Simulation summary

Q: What does r²SCAN give for SrPd$_{6}$Sn$_{4}$ in P-6m2, No. 187?
A: The N(E$_{F}$) is 0.36 per eV per atom.

Task: estimate the r²SCAN result for Ca2Au2GaAl3 in Cm.
Answer: N(E$_{F}$) 0.28 per eV per atom

Task: estimate the r²SCAN result for MgAg$_{2}$Zn$_{2}$ in P4/mbm, No. 127.
Answer: N(E$_{F}$) 0.20 per eV per atom

Task: estimate the r²SCAN result for Ag$_{2}$Pt$_{3}$O$_{8}$ in C2/m, No. 12.
Answer: N(E$_{F}$) 0.22 per eV per atom

Task: estimate the r²SCAN result for MgNi$_{4}$Au in F-43m, No. 216.
Answer: N(E$_{F}$) 0.69 per eV per atom

Q: What does r²SCAN give for RhGe$_{4}$P$_{4}$ in P1, No. 1?
A: The N(E$_{F}$) is 0.35 per eV per atom.

Q: What does r²SCAN give for Hf$_{4}$AgIn in Cmmm, No. 65?
A: The N(E$_{F}$) is 0.68 per eV per atom.

Q: What does r²SCAN give for Ba5Ca2Ta3O15 in I4/m?
A: The N(E$_{F}$) is 0.28 per eV per atom.

Task: estimate the r²SCAN result for MgNiGa2 in Cmcm.
Answer: N(E$_{F}$) 0.33 per eV per atom

Task: estimate the r²SCAN result for NbVWMo$_{2}$ in P2$_{1}$/m, No. 11.
Answer: N(E$_{F}$) 0.53 per eV per atom

Q: What does r²SCAN give for Nb$_{2}$Rh$_{5}$Pt$_{5}$ in C2/m, No. 12?
A: The N(E$_{F}$) is 0.85 per eV per atom.

Q: What does r²SCAN give for C40 titanium disilicide?
A: The N(E$_{F}$) is 0.39 per eV per atom.

Task: estimate the r²SCAN result for Mg3InN in Pm-3m.
Answer: N(E$_{F}$) 0.26 per eV per atom

Task: estimate the r²SCAN+rVV10 result for La$_{6}$GeP$_{2}$S$_{3}$ in C2/m, No. 12.
Answer: N(E$_{F}$) 0.32 per eV per atom

Task: estimate the r²SCAN result for BaPd$_{2}$InAl in P4/nmm, No. 129.
Answer: N(E$_{F}$) 0.53 per eV per atom

Q: What does r²SCAN+rVV10 give for Hg$_{2}$TaV$_{2}$S$_{6}$ in P-1, No. 2?
A: The N(E$_{F}$) is 0.33 per eV per atom.